Computed values

Formula	Symmetry	System	Functional	Remark	Result
Sc3Ru2Al intermetallic	P4/mmm, No. 123	(110) surface plane, 4.6 Å film	PET-MAD-S 1.6 (machine-learned potential)	-	surface energy 1.8 J m⁻²
Fe9Pt2Ni intermetallic	P4/mmm, No. 123	-	PBEsol	-	a-axis lattice constant 3.708 Å; lattice parameter c 10.44 Å
Ti2MoMn3 intermetallic	P4/mmm, No. 123	(110) surface plane, 4.2 Å film	PBEsol	-	mean nearest-neighbour distance 2.399 Å; separation of the film's two opposite outermost atomic planes 2.235 Å; minimum interatomic distance 2.361 Å
calcium metagermanate wollastonite	P-1, No. 2	Te on the Ge site (site 2 of 3), 1 in 6	PBEsol	-	ΔE_sub 2.6 eV
Mo3Co3Al2 intermetallic	R32, No. 155	-	MACE-MPA-0 (machine-learned potential)	-	volume per atom 13 Å³/atom
Ni10Au2In3Co intermetallic	Pmmm, No. 47	-	HSE06	doubtful: it includes the strain energy of another functional's geometry	formation energy from the elements -0.1 eV per atom
Ti5Cu3	P4/mmm	neutral Cu vacancy (site 1 of 2), 32-atom cell	HSE06	-	mean density of states in a window of roughly ±0.4 eV centred on E_F 0.630 states/eV per atom
PoBiBr	P3m1, No. 156	2D sheet, 1 layer	r²SCAN+D3(BJ)	-	calculated energy band gap 1.7 eV
ZrTiMnRu intermetallic	F-43m, No. 216	-	r2SCAN	doubtful	volume per atom 16 Å³/atom
ScInAlN3	C2/c	(010) surface, 9.3 Å film	HSE06	-	calculated minimum direct energy gap 0.690 eV
rubidium potassium silver antimonide Rb3K2AgSb2	R-3m, No. 166	neutral Sb vacancy, 32-atom cell	PBEsol	-	calculated maximum gap around the Fermi energy 0.883 eV; calculated E_LUMO − E_HOMO 0.000 eV
calcium zinc nitride Ca3ZnN	Pm-3m, No. 221	As on the N site, 1 in 8	GAM	doubtful: it includes the strain energy of another functional's geometry	ΔE_sub 0.9 eV